DFT results

β-Si3N4 in P63/m, Zn on Si's site, neutral, 2 unpaired electrons, 1e20 defects/cm³, averaged over directions; r2SCAN + T-matrix and Boltzmann transport (remark: this method missed its lab check; leaves out scattering by the defect's spin or reorientation; may not be converged in the phonon mesh; this method makes the pure crystal's conductivity far too high; the force constants are rough; sensitive to a small gap between the defect's levels); 200 K lattice thermal conductivity 93.4 W/(m K); 400 K lattice thermal conductivity 54.3 W/(m K); 600 K lattice thermal conductivity 40.5 W/(m K)
ZnTe in F-43m, B on Zn's site, charge +1, no free-carrier scattering, 1e20 defects/cm³; PBEsol (partly with r2SCAN force constants) + T-matrix and Boltzmann transport (remark: the same calculation in r2SCAN missed its lab check on dopants that give free carriers; the defect's scattering is probably a little low); 200 K lattice thermal conductivity 24.6 W/(m K); 400 K lattice thermal conductivity 12.2 W/(m K); 600 K lattice thermal conductivity 7.55 W/(m K)